Q: What does HSE06 on r²SCAN geometries give for an O atom (bonded to 3 In and 1 Ga at 1.88 to 2.25 Å) in non-crystalline In-Ga oxide of metal composition In:Ga = 3:1 (undefected host, quenched structure no. 3) (remark: such values missed their lab check; a learned potential made the glass)?
A: The quadrupole coupling C_Q of ¹⁷O is 1.41 MHz.